Calculated properties

Al2PAs (P3m1), (11-20)-oriented surface, 7.9 Å film / r²SCAN+D3(BJ) / electron affinity: 3.81 eV